r2SCAN+rVV10 predicts that CsErNb6Br18 (P-31c) has a C11 of 48.2 GPa, a C12 of 13.9 GPa, a C13 of 12.1 GPa, a C33 of 60.2 GPa, a C44 of 15.3 GPa and a C15 of -3.2 GPa.